Computed values

1. BaNbF7 in P21/m, (001) surface, ending in F over F, from the bulk band edges: DFT-r2SCAN electron affinity χ 4.37 eV
2. AsFO4Ti in C2/c, no. 15, (101) surface plane, terminated by 0.5 F (out of TiAsF), with O, O, TiAsF0.5 (out of TiAsF) and O beneath, from the bulk band edges: DFT-HSE06 electron affinity χ 6.03 eV
3. Ba3PtS2 in Immm, no. 71, (103) surface plane, Ba3PtS2-terminated, with Ba3PtS2 beneath, from the bulk band edges: r2SCAN+rVV10 electron affinity χ 2.13 eV
4. BeMgTe2 in I-42d, no. 122, (110) surface plane, Te-terminated, with MgBe beneath, from the bulk band edges: DFT-HSE06 electron affinity χ 3.06 eV
5. In2S7Sn3 in P21/m, no. 11, (101) surface plane, Sn-terminated, with S beneath, from the bulk band edges: DFT-HSE06 electron affinity χ 4.92 eV
6. melilite-type Be2GeO7Pr2, (101) surface plane, Pr-terminated, with 2 O beneath, from the bulk band edges: DFT-r2SCAN (remark: 4f levels left out) electron affinity χ 1.10 eV
7. alpha-FeP4 in P21/c, (010) surface, ending in 2 P over Fe, 2 P, 2 P, Fe, 2 P, 2 P and Fe, from the bulk band edges: DFT-r2SCAN electron affinity χ 4.05 eV
8. La2Si2O7 in C2/m, (010) surface, ending in La over 2 O, from the bulk band edges: DFT-r2SCAN electron affinity χ -0.10 eV
9. C3Eu4I3LiN6 in P63/mmc, no. 194, (11-21) surface plane, N-terminated, with C (out of LiC3) and N beneath, from the bulk band edges: DFT-r2SCAN electron affinity χ 2.40 eV
10. PBr7 in Pnma, (011) surface, ending in half a plane of Br over Br, Br, PBr, Br, Br, PBr, Br, Br, 2 Br and Br, from the bulk band edges: r2SCAN+rVV10 electron affinity χ 4.63 eV
11. YAB (yttrium aluminium borate) in R32, no. 155, (01-12) surface plane, O-terminated, with YBO (out of YAlB2O2) and O beneath, from the bulk band edges: DFT-HSE06 electron affinity χ 0.96 eV
12. anti-K2NiF4-type Ba4OSb2, (103) surface plane, terminated by a half-occupied layer of Ba, with Sb beneath, from the bulk band edges: DFT-HSE06 electron affinity χ 0.89 eV
13. ordered Ba0.25Sr0.75O in Pm-3m, no. 221, (210) surface plane, terminated by SrO (out of BaSrO2), with Sr2O2 beneath, from the bulk band edges: DFT-HSE06 electron affinity χ 0.24 eV
14. rock salt lanthanum mononitride in Fm-3m, no. 225, (100) surface plane, LaN-terminated, with LaN beneath, from the bulk band edges: DFT-HSE06 electron affinity χ 2.43 eV
15. Au2BaS2 in I41/amd, no. 141, (001) surface plane, terminated by a half-occupied layer of Au, with BaS2 beneath, from the bulk band edges: DFT-HSE06 electron affinity χ 2.62 eV
16. Rb2SnTe5 in I4/mcm, no. 140, (101) surface plane, terminated by a half-occupied layer of RbTe, with Te beneath, from the bulk band edges: r2SCAN+rVV10 electron affinity χ 3.58 eV